Compound & Space group & Method & Result \\
\hline
EuGaRbTe3 & Cmcm, #63 & r2SCAN+rVV10 & ΔHf -1.18 eV atom⁻¹ \\
Sr2NiO3F & I4mm & r2SCAN+U & mean Bader atomic volume of strontium 15.9 Å³; mean Bader atomic volume of nickel 7.8 Å³; mean Bader atomic volume of oxygen 12.9 Å³; mean Bader atomic volume of fluorine 14.3 Å³ \\
CrPPd4Pt & P4/mmm, #123 & r²SCAN & Js 0.40 T; degree of spin polarisation at the Fermi energy 63 % \\
As3FO12Sr5 & P63/m, #176 & r²SCAN & band gap Eg neglecting spin-orbit coupling (r2SCAN) 4.95 eV \\
Mn3Pt12Sn & P4/mmm, #123 & r²SCAN & electronic density of states N(EF) with SO coupling 0.70 per eV per atom \\
CuPrSi & P63/mmc, #194 & r²SCAN & bandwidth of hyperbolic dispersion 0.00 eV; average interband ε₂ between 800 and 2500 nm 31 \\
Au2La6Rh & P21/c, #14 & r²SCAN & first-neighbor distance r(La–Rh) 2.79 Å; first-neighbor distance r(La–Au) 3.08 Å \\
AgS & P63/mmc & r²SCAN & D(EF) 0.31 per eV per atom \\
Ge4Ni5Sr2 & Fmmm, #69 & r²SCAN & intraband plasma frequency 3.73 eV; rms electron group velocity at EF 3.67 ×10⁵ m/s; figure of merit ρ0λ 13.8 ×10⁻¹⁶ Ω m²; plasma frequency along the direction where it is lowest 3.07 eV; largest intraband plasma frequency 4.41 eV; ρ0λ along the best axis 10.8 ×10⁻¹⁶ Ω m² \\
Ni5Pt6 & P1, #1 & r²SCAN & Ni spin moment magnitude (with SOC) 0.97 μB; Pt spin moment magnitude (with SOC) 0.32 μB; net spin moment with SOC 6.31 μB per formula unit \\
Al2Cl2O5Sr3 & P212121, #19 & r²SCAN & Pugh ratio (K/G) 2.24; P-wave velocity VP 6.09 km/s; transverse elastic wave velocity vt 3.22 km/s; Debye sound velocity vD 3.60 km/s; Debye temperature 414 K; κL,min 1.0 W/m-K \\
Cu8Rb3Se6 & C2/m, #12 & r²SCAN & intensity reflection coefficient at 450 nm 23 %; intensity reflection coefficient at 550 nm 25 %; intensity reflection coefficient at 633 nm 24 %; intensity reflection coefficient at 650 nm 24 % \\
CrRuZn & I4mm, #107 & r²SCAN & magnitude of e²qQ/h at the Ru site 52.1 MHz; highest pure quadrupole resonance frequency of ruthenium 15.6 MHz; Vzz(Zn) -2.58 ×10²¹ V/m²; EFG asymmetry (Zn) 0.00; magnitude of e²qQ/h at the Zn site 7.62 MHz; highest pure quadrupole resonance frequency of zinc 2.29 MHz \\
AgBiCa & Pnma, #62 & r2SCAN+rVV10 & first-neighbor distance r(Ag–Bi) 2.95 Å; first-neighbor distance r(Ca–Bi) 3.21 Å \\
BaGa2Te4 & I422, #97 & r2SCAN+rVV10 & dE_g/dP -121 meV/GPa; calculated dE_g/d ln V 3.19 eV; calculated direct band gap deformation potential ∂Eg,dir/∂ln V 1.11 eV; bulk modulus under hydrostatic loading 26.4 GPa \\
C7H4N2F2 & P-1 & r2SCAN+rVV10 & conduction-band effective mass at 5° from the c axis 4.6 m0; me* (31° from [110]) 9.6 m0; me* (8° from [1−10]) 24 m0 \\
Al4MnNi5 & P4/mmm, #123 & r²SCAN & Vzz(Mn) 0.84 ×10²¹ V/m²; EFG asymmetry (Mn) 0.00; magnitude of e²qQ/h at the Mn site 6.69 MHz; highest pure quadrupole resonance frequency of manganese 2.01 MHz \\
Hg2K6O & Fm-3m, #225 & r²SCAN & ε2^inter(3 eV) 1.3; ε2^inter(5 eV) 2.9 \\
Ni3PdSe6Tl2 & P-3m1, #164 & r²SCAN & Vzz(Tl) -15.4 ×10²¹ V/m²; EFG asymmetry (Tl) 0.00; Vzz(Ni) -7.15 ×10²¹ V/m²; EFG asymmetry (Ni) 0.03; magnitude of e²qQ/h at the Ni site 28.0 MHz; highest pure quadrupole resonance frequency of nickel 14.0 MHz \\
Cl3LiRbTl & P21/m, #11 & r2SCAN+rVV10 shifted to the HSE06 gap & direct-transition absorption onset at α = 1 × 10⁴ cm⁻¹ 5.07 eV; calculated absorption threshold measured from the band-gap energy 0.34 eV; direct-transition absorption onset at α = 10 × 10⁴ cm⁻¹ 5.22 eV; direct optical absorption coefficient α at λ = 589 nm 0.00 per μm; limiting efficiency of a 0.5-micrometre-thick solar cell based on the direct absorption spectrum 0.0 % \\
ordered Ba0.75Sr0.25Y2CuO5 & Pm, #6 & r²SCAN & ΔHf -2.98 eV atom⁻¹ \\
CuLi3O2 & Ibam, #72 & r²SCAN & Vzz(Cu) -9.72 ×10²¹ V/m²; EFG asymmetry (Cu) 0.78; magnitude of e²qQ/h at the Cu site 51.7 MHz; highest pure quadrupole resonance frequency of copper 28.4 MHz; Vzz(O) 4.86 ×10²¹ V/m²; EFG asymmetry (O) 0.15 \\
Eu6O12Re & R-3, #148 & r²SCAN & intraband plasma frequency 0.35 eV; rms electron group velocity at EF 0.30 ×10⁵ m/s; figure of merit ρ0λ 125 ×10⁻¹⁶ Ω m²; plasma frequency along the direction where it is lowest 0.20 eV; largest intraband plasma frequency 0.41 eV; ρ0λ along the best axis 94.9 ×10⁻¹⁶ Ω m² \\
AgCoS2 & R-3m & r²SCAN & valence-band separation Ev1 − Ev2 0.00 eV \\
Br7Cd2Rb3 & I4/mmm, #139 & r2SCAN+rVV10 shifted to the HSE06 gap & long-wavelength index of refraction 1.82; ion-clamped dielectric constant 3.30; n at 589 nm 1.87; long-wavelength refractive-index anisotropy 0.004; 589 nm birefringence 0.004; Abbe coefficient 19 \\
ordered CaIn0.2Ga0.8 & P4/mmm, #123 & r²SCAN & absorption cross section per unit volume of a small sphere in water from 400 to 700 nm 25 μm²/μm³; absorption cross section per unit volume of a small sphere in water from 700 to 1350 nm 5.4 μm²/μm³ \\
BaCu5P2Pd & P4/mmm, #123 & r²SCAN & barium 5d density of states at the Fermi energy per eV per barium atom 0.24; palladium 4d density of states at the Fermi energy per eV per palladium atom 0.30; copper 3d density of states at the Fermi energy per eV per copper atom 0.20; phosphorus 3p density of states at the Fermi energy per eV per phosphorus atom 0.53 \\
Ca5S11Sn3 & P-1, #2 & r2SCAN+rVV10 & mh* at 2° from [1−10] 0.70 m0; mh* at 2° from [110] 8.7 m0; hole eff. mass (2° from ab-plane normal) 41 m0 \\
Ti2IrPd2PtAl2 & P-4m2 & r²SCAN & average interband ε₂ between 800 and 2500 nm 32 \\
BaCa2Cs3I9 & P-3m1, #164 & r2SCAN+rVV10 & cesium 5p occupation number per atom 6.0; centre of gravity of the occupied Cs 5p states with respect to the top of the valence band -7.60 eV; barium 5p occupation number per atom 6.0; centre of gravity of the occupied Ba 5p states with respect to the top of the valence band -11.99 eV; iodine 5p occupation number per atom 5.7; centre of gravity of the occupied I 5p states with respect to the top of the valence band -1.06 eV \\
AsI4Li & C2/c, #15 & r2SCAN+rVV10 & first-neighbor distance r(As–I) 2.68 Å; first-neighbor distance r(Li–I) 2.89 Å \\
mercuric fluorosilicate & R-3, #148 & r²SCAN & Bader partial charge averaged over Hg sites 1.46 e; Bader partial charge averaged over Si sites 3.42 e; Bader partial charge averaged over F sites -0.81 e \\